Computed values

formula & space group & system & functional & remark & result \\
\hline
monoclinic Sc2Au2Zn3 & C2/m & neutral Sc vacancy, 28 atoms per supercell, pure elements as reference & DFT-r2SCAN & - & E_form 2.87 eV \\
Sn4PtS9Se & Cm & Br substituting for S (site 9 of 9), 5.56% Br & HSE06+D3(BJ) & - & calculated largest energy gap near the Fermi level 1.692 eV; calculated occupied-unoccupied gap 0.000 eV \\
trigonal MnNiSe2O8 & P-3m1 & neutral Se vacancy, calculated in a cell of 36 atoms & PBEsol+DMFT & not the ground state & maximum dynamically screened moment of a d shell in the paramagnetic state 4.337 μB; maximum instantaneous local moment of a d shell 4.411 μB \\
triclinic As4S3O & P1 & - & r²SCAN+D3(BJ) & - & ΔHf -0.27 eV per atom \\
rhombohedral LaCuO3 & - & S substitutional on O, 1/24 substitution & DFT-PBEsol & - & N(E) within ~0.4 eV of EF 0.276 states/eV per atom \\
monoclinic cobalt phosphoselenide (CoPSe) & P21/c & - & DFT-r2SCAN & - & electron effective mass m* 0.73 m_e \\
monoclinic Ba2P7Br & P21/m & As substitutional on P (site 5 of 5), 1/28 substitution & DFT-r2SCAN & - & energy of substitution 0.20 eV \\
tetragonal LiBaOH & P4/nmm & neutral O vacancy, 32 atoms per supercell, pure elements as reference & DFT-HSE06 & doubtful: it includes the strain energy of another functional's geometry & E_form 6.48 eV \\